crystal; case; functional; result
second transition state in the aqueous cleavage of the Ge-O bond of GeH(GeH3)2-OH (a cluster model of germanium) by H2O2 (keeping its O-O bond); "3 further explicit waters, etchant at 1 mol/L, associative path; at this point: Ge-O breaks and 2 H transfers"; ωB97M-V/SMD//B3LYP-D4; "Ge-O Wiberg bond order (bond to the leaving group) 0.46; intrinsic atomic orbital charge on the central Ge 0.57 e; intrinsic atomic orbital charge on the leaving O -0.89 e"
aqueous-phase GeH(GeH₃)₂-OH; prior to attack on the bond marked by the dash; ωB97M-V/SMD//B3LYP-D4; "Ge-O Wiberg bond order (bond to the leaving group) 0.73; intrinsic atomic orbital charge on the central Ge 0.59 e; intrinsic atomic orbital charge on the leaving O -0.89 e; HOMO energy -9.004 eV; LUMO energy (may be a diffuse state) 1.026 eV"
fourth transition state in the aqueous cleavage of the Ge-O bond of GeCl3-OGeH3 (a cluster model of GeO2) by OH⁻; "3 further explicit waters, etchant at 1 mol/L, associative path; at this point: Ge-O breaks"; ωB97M-V/SMD//B3LYP-D4; "Ge-O Wiberg bond order (bond to the leaving group) 0.11; intrinsic atomic orbital charge on the central Ge 1.31 e; intrinsic atomic orbital charge on the leaving O -0.84 e"
fourth transition state in the aqueous cleavage of the Ge-O bond of GeF3-OGe(OH)3 (a cluster model of GeO2) by HCl; "3 further explicit waters, etchant at 1 mol/L, its parts already together, associative path; at this point: H transfer"; ωB97M-V/SMD//B3LYP-D4; "Ge-O Wiberg bond order (bond to the leaving group) 0.36; intrinsic atomic orbital charge on the central Ge 1.69 e; intrinsic atomic orbital charge on the leaving O -0.77 e"
TS1 for aqueous NH₃-assisted Ge–O hydrolysis of the GeO₂ model cluster Ge(OH)₃-OGe(OH)₃; "3 further explicit waters, etchant at 1 mol/L, associative path; at this point: Ge-O forms and H transfer"; ωB97M-V/SMD//B3LYP-D4; "Ge-O Wiberg bond order (bond to the leaving group) 0.70; intrinsic atomic orbital charge on the central Ge 1.71 e; intrinsic atomic orbital charge on the leaving O -0.96 e; Ge-O Wiberg bond order (forming bond) 0.41"
first intermediate in the aqueous cleavage of the Ge-O bond of GeF3-OSiH3 (a cluster model of SiGe's oxide) by HCl; "3 further explicit waters, etchant at 1 mol/L, its parts already together, associative path; at this point: adduct"; ωB97M-V/SMD//B3LYP-D4; "Ge-O Wiberg bond order (bond to the leaving group) 0.68; intrinsic atomic orbital charge on the central Ge 1.70 e; intrinsic atomic orbital charge on the leaving O -0.95 e; Ge-Cl Wiberg bond order (new bond) 0.85"
third intermediate in the aqueous cleavage of the Ge-O bond of GeF3-OGe(OH)3 (a cluster model of GeO2) by HF; "3 further explicit waters, etchant at 1 mol/L, associative path; at this point: adduct"; ωB97M-V/SMD//B3LYP-D4; "Ge-O Wiberg bond order (bond to the leaving group) 0.43; intrinsic atomic orbital charge on the central Ge 1.87 e; intrinsic atomic orbital charge on the leaving O -0.79 e"
second transition state in the aqueous cleavage of the Ge-O bond of Ge(OH)2F-OGe(OH)3 (a cluster model of GeO2) by H2O2 (keeping its O-O bond); "3 further explicit waters, etchant at 1 mol/L, associative path; at this point: H transfer"; ωB97M-V/SMD//B3LYP-D4; "Ge-O Wiberg bond order (bond to the leaving group) 0.49; intrinsic atomic orbital charge on the central Ge 1.76 e; intrinsic atomic orbital charge on the leaving O -0.85 e"
first transition state encountered when aqueous F⁻ breaks the Ge-O bond of GeCl₃-OGeH₃ (a cluster representing GeO₂); "3 further explicit waters, etchant at 1 mol/L, associative path; at this point: Ge-F forms"; ωB97M-V/SMD//B3LYP-D4; "Ge-O Wiberg bond order (bond to the leaving group) 0.85; intrinsic atomic orbital charge on the central Ge 1.25 e; intrinsic atomic orbital charge on the leaving O -0.91 e; Ge-F Wiberg bond order (forming bond) 0.04"
third transition state in the aqueous cleavage of the Ge-O bond of Ge(GeH3)3-OH (a cluster model of germanium) by HF2⁻; "3 further explicit waters, etchant at 1 mol/L, associative path; at this point: Ge-O breaks and 2 H transfers"; ωB97M-V/SMD//B3LYP-D4; "Ge-O Wiberg bond order (bond to the leaving group) 0.38; intrinsic atomic orbital charge on the central Ge 0.47 e; intrinsic atomic orbital charge on the leaving O -0.80 e"
fourth transition state in the aqueous cleavage of the Ge-O bond of GeCl3-OGeH3 (a cluster model of GeO2) by acid hydrolysis with H3O⁺; "3 further explicit waters, etchant at 1 mol/L, associative path; at this point: Ge-O breaks"; ωB97M-V/SMD//B3LYP-D4; "Ge-O Wiberg bond order (bond to the leaving group) 0.15; intrinsic atomic orbital charge on the central Ge 1.25 e; intrinsic atomic orbital charge on the leaving O -0.83 e"
second transition state in the aqueous cleavage of the Ge-O bond of Ge(OH)3-OSiH3 (a cluster model of SiGe's oxide) by H2O2 (keeping its O-O bond); "3 further explicit waters, etchant at 1 mol/L, associative path; at this point: Ge-O breaks and H transfer"; ωB97M-V/SMD//B3LYP-D4; "Ge-O Wiberg bond order (bond to the leaving group) 0.35; intrinsic atomic orbital charge on the central Ge 1.71 e; intrinsic atomic orbital charge on the leaving O -0.88 e"